First-principles data

Q³ α-cristobalite SiO₂(101) surface (4.9 SiOH nm⁻²), band of the rock of CH3 bonded to N (the 2nd highest in wavenumber of 4 such; one mode per cell) at the reacting site after the step Hf-O-H* + SiH(NMe2)3 → Hf-O-SiH(NMe2)2* + HNMe2 (earlier: HfCl4 binds at O-H and loses Cl as HCl, then H2O replaces the grafted group's Cl with OH, releasing HCl (three times)), 1.6 nm² supercell; PBEsol (remark: not checked against measurements; the product may have lower forms); per-cell infrared absorption intensity for light polarized normal to the surface 7.3 km/mol
tetragonal PbTiO₃, Mnᵢ; r²SCAN with HSE06 band edges (remark: a lower state may be missing; a further charge may be stable); most positive stable charge 3 e; minimum stable charge state 0.00 e
amorphous multicomponent oxide with In, Ga and Zn cations in a mole ratio of 1:2:1, In atom (bonded to 5 O; 3.81 Å from the defect) at interstitial H (charge -1; as a hydroxyl; nearest metals Ga at 2.3 Å, Ga at 2.3 Å, Zn at 2.8 Å, Zn at 3.0 Å and In at 3.0 Å); r2SCAN (remark: such values missed their lab check, which had only other elements; a learned potential made the glass; metals trap two of the electrons, and in HSE06 such forms are almost never as stable as charge +1; includes a lasting rearrangement of the glass; the sign means little, as η is near 1); C_Q(¹¹⁵In) -243 MHz; asymmetry η_Q of the quadrupole coupling tensor 0.94
cassiterite (SnO₂), Au_Sn, global-minimum configuration found for each charge state; HSE06 (remark: the supercell may bias an open shell's anisotropy; a doubtful electronic state; it may have changed its form; not checked against measurements); strain-induced shift in formation energy under +2% in-plane biaxial strain on (001), charge state q = 0 -65 meV
amorphous Ga-Zn mixed oxide with a molar Ga-to-Zn ratio of 5:1, O atom (bonded to 2 Ga and 1 Zn; to 3 Ga and 1 Zn without the defect; 3.11 Å from the defect) at an O vacancy holding one H (charge +1; as H on metal; the missing O was bonded to 3 Ga; nearest metals Ga at 1.8 Å, Ga at 2.3 Å, Ga at 3.1 Å, Zn at 3.1 Å and Ga at 3.5 Å); r2SCAN (remark: such values missed their lab check; a learned potential made the glass); ¹⁷O C_Q 6.02 MHz; asymmetry η_Q of the quadrupole coupling tensor 0.33
SiC (P6₃mc), scandium on the silicon sublattice at the Si core of a basal 90° Shockley partial, 4H polytype, Burgers vector 1/3⟨1-100⟩, line along ⟨11-20⟩, glide plane (0001), core structure: glide set, with the single-period reconstruction, one defect per 12.3 Å of line; r2SCAN; shortest interatomic distance from Sc in the bulk crystal (charge state -1) 2.11 angstrom; q_Löwdin(Sc), bulk, defect charge -1 1.06 e
Si-O bond cleavage of Si(OH)F₂-OH by aqueous HF together with H₃PO₄, 3 extra explicit H2O, [preassociated etchant] = 1 M, associative mechanism; r²SCAN-D4/SMD//B3LYP-D4 (remark: this method missed its lab check); complexation free energy at 25 °C (reactant complex minus separated reactants) 11.8 kJ/mol; ΔG_TS1 relative to the sum of the isolated reactants (Si–F bond making, T = 25 °C) 25.4 kJ/mol; Gibbs free energy at 25 °C of adduct intermediate Int1 referenced to the infinitely separated reactants -3.0 kJ/mol; ΔG(separated reactants → TS2) at 25 °C (H transfer) 3.9 kJ/mol; relative free energy at 25 °C of the adduct formed as the second intermediate, with the sum of the isolated reactants set to zero 7.5 kJ/mol; G(product complex) − G(separated reactants) at 25 °C 2.6 kJ/mol
NbB₂ (P6/mmm), Os_Nb; optB86b-vdW on r²SCAN geometries (remark: not checked against measurements); solution energy of Os relative to bulk Os and bulk Nb 3.59 eV